Calculated properties

When the reaction W-O + H2S → W-SH + H-O of one molecule with one W-O bond in glassy WO3 (for cleavage of one 1.94 Å bond selected for a low transition-state energy, where the attacked W has 5 O neighbors and the departing O has 2 W neighbors, with an W–O–W angle of 105°) is calculated with r2SCAN on r2SCAN+rVV10 geometries (remark: barely checked against measurements; a learned potential made the glass; other bonds change too; its cells are open ones, with large voids; probably about 0.2 eV too low, to judge by coupled cluster on molecules; the search is unsure in glasses with a metal; the attacked bond doesn't fully break), the ETS − E(lowest state of the molecule beside the bond) is 0.71 eV.
We ran HSE06-D3(BJ)//r2SCAN+rVV10 on the etch step (*O)3SiF + Cl(g) → (*O)2SiClF + *O• (Cl• breaking the Si-O back bond, from the Si side) on amorphous SiO2 with 4.1×10¹⁴ F atoms/cm² (site with one Si atom initially bonded to one F (1.56 Å) and three O (1.61, 1.62, 1.63 Å), 1.45 nm² surface cell) (remark: this method missed its lab check on barriers; one patch of a glass that a learned potential made; one site of one small amorphous model; semilocal DFT tends to lower or remove radicals' barriers; the surface is metastable, as it has a lower form) and found that its ΔE‡ relative to the adsorbed state is 1.22 eV, its barrier for the reverse step, starting from an intermediate is 0.47 eV and its effective activation energy Ea,eff (largest uphill climb from any state to a later one) is 1.45 eV.
When the etch step CH3F(g) → CH3 (on 1 Si) + F (on 1 Si) (CH3F breaking its C-F bond) on bare Si(111), with adatoms and rest atoms (2×2) (1.54 nm² cell) is calculated with rev-vdW-DF2//r2SCAN+rVV10 (remark: not checked against measurements), the ΔE‡ relative to the adsorbed state is 0.61 eV, the transition-state energy relative to the separated reactants is 0.35 eV, the Eb,rev is 3.94 eV and the effective activation energy Ea,eff (largest uphill climb from any state to a later one) is 0.61 eV.
When the etch step (*Ge)2(*GeH)Ge(OH) + H2O(g) + H2O(g) → (*Ge)2Ge(OH)2 + *GeH2 + H2O(g) (H2O breaking the Ge-Ge dimer bond, with a second H2O as the proton's relay) on (2×1)-reconstructed Ge(100) surface with one OH/H pair on every dimer and all OH on the same side of the row (at the Ge whose 2.51 Å bond ruptures, initially bound to O at 1.80 Å and to Ge at 2.44, 2.45 and 2.51 Å, lateral cell area 1.28 nm²) is calculated with r2SCAN+rVV10 (remark: this method missed its lab check on barriers; a higher saddle may lie on the way; the saddle covers only part of the step), the intrinsic activation barrier (referenced to the adsorbed reactants) is 1.34 eV, the transition-state energy relative to the separated reactants is -0.09 eV and the transition-state energy relative to the adsorbed products is 0.71 eV.
We ran r2SCAN+rVV10 on the etch step *Ta + *OH + HF(g) + HF(g) → *Ta-F + HF(g) + H2O(g) (HF turning OH into H2O, with a second HF as the proton's relay) on amorphous Ta2O5 slab terminated with OH at an areal density of 4.7 nm⁻² (at a site with one Ta that starts bonded to O at 1.88, O at 1.89, O at 1.90, O at 1.91 and O at 2.05 Å, 1.27 nm² cell) (remark: not checked against measurements; a barrierless path may exist; a higher saddle may lie on the way; a lower path may exist; one patch of a glass that a learned potential made; the surface is metastable, as it has a lower form) and found that its intrinsic activation barrier (referenced to the adsorbed reactants) is 0.45 eV, its transition-state energy relative to the separated reactants is -0.99 eV, its transition-state energy relative to the adsorbed products is 0.78 eV and its overall activation energy (maximum energy rise from any state to any later state, desorption included) is 1.36 eV.
When the etch step CH2F2(g) → CH2F (on 1 Ni and 1 O) + F (on 1 Ni) (CH2F2 breaking its C-F bond) on (100)-oriented NiO with a clean surface (in-plane supercell area: 1.38 nm2) is calculated with rev-vdW-DF2//r2SCAN+rVV10 (remark: not checked against measurements; a lower path may exist; no Hubbard U), the ΔE‡ relative to the adsorbed state is 1.95 eV, the transition-state energy relative to the separated reactants is 1.65 eV, the Eb,rev is 1.93 eV and the effective activation energy Ea,eff (largest uphill climb from any state to a later one) is 1.95 eV.
We ran RPBE//r2SCAN+rVV10 on the reaction N-Zr(NEtMe)3* + N2H4 → N-Zr(NEtMe)2(NHNH2)* + HNEtMe (co-reactant's ligand exchange; following N-H* + Zr(NEtMe)4 → N-Zr(NEtMe)3* + HNEtMe; the grafted Zr is bonded to one NH and one NH2 of the surface) on (0001)-oriented beta-Si3N4 with surface concentrations of 6.0 NH2/nm2 and 6.0 NH/nm2 (computational cell spanning 1.50 nm^2) (remark: r2SCAN+rVV10 missed its lab check on barriers) and found that its transition-state energy above the adsorbed reactants is 1.13 eV, its transition-state energy relative to the separated reactants is 1.02 eV and its transition-state energy relative to the adsorbed products is 0.32 eV.
We ran rev-vdW-DF2//r2SCAN+rVV10 on the reaction GaCH3(g) + H* → GaH(CH3)* (insertion in a surface bond) at a surface N atom on H-precovered AlN(000-1) (fractional H surface coverage 0.75, slab supercell with 1.00 nm² surface area per side) (remark: not checked against measurements) and found that its transition-state energy relative to the adsorbed state is 1.07 eV, its transition-state energy relative to the separated reactants is -0.01 eV and its energy barrier of the reverse step is 1.21 eV.
We ran HSE06-D3(BJ)//r2SCAN+rVV10 on the reaction O-SnMe3* + H2O → O-SnMe2(OH)* + CH4 (co-reactant's ligand exchange; following O-H* + SnMe4 → O-SnMe3* + CH4; the grafted Sn is bonded to one O of the surface) on hydroxylated β-Ga2O3(010) surface (5.8 terminal OH nm⁻², 5.8 bridging OH nm⁻²) (1.37 nm² simulation cell) (remark: r2SCAN+rVV10 missed its lab check on barriers) and found that its transition-state energy relative to the adsorbed state is 1.48 eV, its transition-state energy relative to the separated reactants is 0.63 eV and its barrier for the back reaction of the adsorbed products is 1.67 eV.
We ran RPBE//r2SCAN+rVV10 on the reaction C2H5* → H* + C2H4(g) (β-hydride elimination; the group's β H atom goes to a surface As atom that is three or more bonds from its site) at two bonded surface atoms (In-C2H5 and bare As) on otherwise adsorbate-free InAs(110) surface (1.57 nm² simulation cell) (remark: not checked against measurements) and found that its forward barrier, highest climb from a minimum to a saddle point is 1.40 eV and its barrier for the back reaction of the adsorbed products is 0.77 eV.
When the ligand transfer F* + SiCl2(CH3)2 → Cl* + SiFCl(CH3)2, which hands Cl to a top Li atom (originally bonded to 5 F) on LiF(100) (1.18 nm² cell) is calculated with RPBE//r2SCAN+rVV10 (remark: r2SCAN+rVV10 missed its lab check on barriers; a lower path may exist), the ΔE‡ relative to the adsorbed state is 1.14 eV, the transition-state energy relative to the separated reactants is 1.38 eV and the ETS − E_products(ads) is 0.34 eV.
We ran rev-vdW-DF2//r2SCAN+rVV10 on the reaction SiH4(g) → SiH3* + H* (dissociative adsorption; SiH3 goes to the P atom and H to the In atom) at two bonded surface atoms (bare In and bare P) on bare InP(111)A-(2×2) (1.80 nm² simulation cell) (remark: r2SCAN+rVV10 missed its lab check on barriers) and found that its transition-state energy relative to the adsorbed state is 1.05 eV, its transition-state energy relative to the separated reactants is 0.85 eV, its energy barrier of the reverse step is 0.78 eV and its maximum uphill energy along the reaction pathway, from any state to any later one is 1.05 eV.
We ran rev-vdW-DF2//r2SCAN+rVV10 on the etch step *TiF + HCl(g) → *TiF-Cl + H (on 1 O) (HCl splitting its H-Cl bond) on TiO2(110) (rutile, fluorinated, terminal F: 5.2 nm⁻², bridging F: 5.2 nm⁻²) (in-plane supercell area: 1.15 nm2) (remark: not checked against measurements; sensitive to the slab's thickness; the surface is metastable, as it has a lower form) and found that its ΔE‡ relative to the adsorbed state is 1.48 eV, its transition-state energy relative to the separated reactants is 1.30 eV, its Eb,rev is 0.18 eV and its effective activation energy Ea,eff (largest uphill climb from any state to a later one) is 1.48 eV.
When the ligand transfer F* + Zn(CH3)2 → CH3* + ZnF(CH3), which hands CH3 to a top In atom (originally bonded to 3 O and 3 F) on fluorinated bixbyite In2O3(111) with 3.4 F/nm² (in-plane supercell area: 1.78 nm2) is calculated with HSE06-D3(BJ)//r2SCAN+rVV10 (remark: r2SCAN+rVV10 missed its lab check on barriers; a higher saddle may lie on the way; the barrier may be largely the molecule's release from another site; the reagent may bind far more strongly at the surface's O), the ΔE‡ relative to the adsorbed state is 1.14 eV and the overall energy barrier, desorption included (largest energy rise from any state to any later state) is 1.71 eV.
When the reaction O-H* + (O)2Ti(OiPr)2* → (O)3Ti(OiPr)* + iPrOH (later ligand exchange; following O-H* + Ti(OiPr)4 → O-Ti(OiPr)3* + iPrOH and then O-H* + O-Ti(OiPr)3* → (O)2Ti(OiPr)2* + iPrOH; the grafted Ti is bonded to two O and one OH of the surface) on hydroxylated α-Al2O3(0001) with 15.3 bridging OH per nm² (computational cell spanning 1.37 nm^2) is calculated with rev-vdW-DF2//r2SCAN+rVV10 (remark: r2SCAN+rVV10 missed its lab check on barriers), the Ea from the initial state of the path is 0.33 eV, the transition-state energy relative to the adsorbed products is 0.11 eV and the overall activation energy (maximum energy increase from any state to any later state, including desorption) is 0.68 eV.
When the etch step (*NH)2(*O)Si(OH) + HCl(g) → (*NH)2(*O)SiCl + H2O(g) (HCl replacing OH) on a-Si2N2O (1.7 NH2 nm⁻², 3.4 OH nm⁻², 3.4 NH nm⁻²) (cleavage of the 1.62 Å bond of the Si initially coordinated by O at 1.62 and 1.66 Å and N at 1.70 and 1.73 Å, cell area 1.18 nm²) is calculated with HSE06-D3(BJ)//r2SCAN+rVV10 (remark: r2SCAN+rVV10 missed its lab check on barriers; a proton is already shared or passed in the adsorbed state; its edge-sharing tetrahedra may be unusually reactive; one patch of a glass that a learned potential made; one site of one small amorphous model; the surface is metastable, as it has a lower form), the intrinsic activation barrier (referenced to the adsorbed reactants) is 1.70 eV.
We ran rev-vdW-DF2//r2SCAN+rVV10 on the etch step *Ge + *OH + HBr(g) → *Ge-Br + H2O(g) (HBr turning OH into H2O; once the site has reacted with 1 HBr) on bare rutile GeO2(110) (1.07 nm² cell) (remark: not checked against measurements; sensitive to the slab's thickness) and found that its intrinsic activation barrier (referenced to the adsorbed reactants) is 0.06 eV, its transition-state energy relative to the separated reactants is -0.48 eV and its transition-state energy relative to the adsorbed products is 0.17 eV.
When the reaction AsH3(g) → AsH2* + H* (dissociative adsorption; AsH2 goes to the Ga atom and H to the N atom) at two top atoms that face each other across a trough (bare Ga and bare N) on clean GaN (10-10) facet (1.32 nm² simulation cell) is calculated with RPBE//r2SCAN+rVV10 (remark: r2SCAN+rVV10 missed its lab check on barriers), the transition-state energy relative to the adsorbed state is 0.25 eV, the transition-state energy relative to the separated reactants is 0.01 eV and the energy barrier of the reverse step is 1.41 eV.
When the reaction Al-O + NH3 → Al-NH2 + H-O of one molecule with one Al-O bond in glassy Al3O3N (one typical 1.98 Å Al–O bond, bonded neighbours: 3 O and 2 N for the target Al, 3 Al for the outgoing O, whose back-bonds lie at 88° and 123° to the bond) is calculated with r2SCAN+rVV10 (remark: barely checked against measurements; a learned potential made the glass; other bonds change too; probably about 0.2 eV too low, to judge by coupled cluster on molecules; the search is unsure in glasses with a metal; next to no barrier is left with zero-point energy), the ETS − E(lowest state of the molecule beside the bond) is 0.05 eV.
When the reaction C5H5* + H* → CpH (ligand's removal by adsorbed hydrogen; following CpH → C5H5* + H*) on Ta(110) clean surface (1.23 nm² simulation cell) is calculated with RPBE//r2SCAN+rVV10 (remark: not checked against measurements), the activation energy is 1.04 eV, the barrier for the back reaction of the adsorbed products is 0.15 eV and the overall activation energy, largest rise from any state to a later one, with desorption included is 2.53 eV.
When the reaction In (second layer) + Si (top layer) → In (top layer) + Si (second layer) (direct exchange between the top two layers; the two bonded atoms swap places directly, with no adatom or vacancy to help) on adsorbate-free Si(001)-(2×1) strained biaxially by −3.0% in the surface plane (2.22 nm² simulation cell) is calculated with rev-vdW-DF2//r2SCAN+rVV10 (remark: not checked against measurements; the surface rearranged as it relaxed), the forward barrier, highest climb from a minimum to a saddle point is 0.49 eV and the energy barrier of the reverse step is 1.36 eV.
We ran rev-vdW-DF2 on r2SCAN+rVV10 geometries on the reaction Al-O + H2 → Al-H + H-O of one molecule with one Al-O bond in glassy LaAlO3 (attack on Al with 4 O ligands, at one bond of length 1.76 Å selected for a low TS, leaving O attached to 1 Al and 3 La at 84°, 123° and 131° relative to the bond) (remark: barely checked against measurements; a learned potential made the glass; other bonds change too; probably about 0.2 eV too low, to judge by coupled cluster on molecules; the search is unsure in glasses with a metal; includes the molecule's move from another atom, where it may react more easily; the attacked bond doesn't fully break; a higher saddle may lie on the way) and found that its ETS − E(lowest state of the molecule beside the bond) is 0.90 eV.
When the reaction F* + H* → HF(g) (recombinative desorption) at facing atoms of two dimer rows (Si-F and Ge-H) on otherwise H-covered Si(001)-2×1 (2.36 nm² cell) is calculated with r2SCAN+rVV10 (remark: this method missed its lab check on barriers; a state with two lone dangling bonds may have a lower, spin-polarized form), the activation energy is 2.97 eV, the transition-state energy relative to the adsorbed products is 0.06 eV and the overall activation energy (maximum energy increase from any state to any later state, including desorption) is 3.07 eV.
When the reaction Si-H* + InMe3 → Si-InMe2* + CH4 (ligand exchange on a hydrogen-ended surface) on 4H-SiC(0001):H, one H atom per outermost Si (computational cell spanning 0.98 nm^2) is calculated with HSE06-D3(BJ)//r2SCAN+rVV10 (remark: not checked against measurements; on the hexagonally stacked one of this polytype's two terraces), the transition-state energy above the adsorbed reactants is 1.73 eV, the transition-state energy relative to the separated reactants is 1.15 eV, the transition-state energy relative to the adsorbed products is 2.45 eV and the overall activation energy (maximum energy increase from any state to any later state, including desorption) is 1.73 eV.